Ag(100)|MgO|MgO|NiO at −2% strain by VASP (PBE+U) → work function 3.66 eV, ordering energy 55.4 meV, work of separation 0.343 J/m²